Calculated properties

## VFePt2 (P4/mmm, No. 123), neutral vanadium-on-iron antisite, calculated in a cell of 32 atoms
PBEsol results
remark: doubtful
electronic density of states near the Fermi level (within about 0.4 eV): 0.872 states/eV per atom
spin polarisation in the vicinity of the Fermi level: -46.99 %
cell spin magnetic moment: 8.889 μ_B
maximum spin magnetic moment on a single atom: 2.510 μ_B

## MoB (I41/amd), (100) surface, 7.8 Å film
r2SCAN results
work function φ: 4.4 eV

## MgZr2In (I4/mmm, No. 139)
r2SCAN+SOC results
remark: doubtful: it includes the strain energy of another functional's geometry
ΔHf: -0.2 eV atom⁻¹

## NiCN2 (Cmcm), As substituting for N, 1 in 16
PBEsol results
lattice parameter a: 3.116 Å
b-axis length: 5.360 Å
c-axis length: 9.351 Å
mean dopant–nearest-neighbour distance: 1.760 Å
change in average atomic volume: 5.163 %

## Ag2HgGeS2Te2 (Fmm2, No. 42)
PBEsol results
remark: without LO-TO splitting
top zone-centre optical mode: 318 1/cm

## W4B3 (C2/m, No. 12), (010) facet, film 7.7 angstroms in thickness
MS0 results
remark: doubtful: it includes the strain energy of another functional's geometry
surface energy σ: 3.7 J m-2

## Ba2Sr2O3 (Cmm2, No. 35)
MACE-MPA-0 (machine-learned potential) results
aggregate shear-wave velocity VS: 1.669 km/s
Debye temperature derived from elastic moduli: 178.6 K

## BaCu2Te2 (Pnma), (010) surface, 8.8 Å film
BEEF-vdW results
electron affinity (EA): 3.1 eV